Simulation summary

Formula	System	Method	Remark	Harmonic O-H stretch wavenumber [cm-1]	O-H bond length [Å]	Bader charge of H [e]
interstitial H in amorphous In-Sn-Zn oxide (In:Sn:Zn = 1:1:1)	charge -1, as a hydroxyl whose O is bonded to Zn at 1.95 Å, Zn at 2.16 Å, In at 2.28 Å, with the next O 1.91 Å from H	DFT-r2SCAN	a learned potential made the glass; this method's wavenumbers just missed their lab check	3573	0.974	0.60
H_i in a-In-Si-Zn-O (In:Si:Zn = 3:1:2)	q = -1, hydroxyl site: O coordinated by Zn (2.03 Å), Zn (2.05 Å), In (2.26 Å), next O 1.58 Å away from H	DFT-r2SCAN	a learned potential made the glass; this method's wavenumbers just missed their lab check	2508	1.028	0.62